DFT results

LDA run on Ni3Cr (Pmmm), +0.5% (001) biaxial strain finished: calculated band gap = 0.00 eV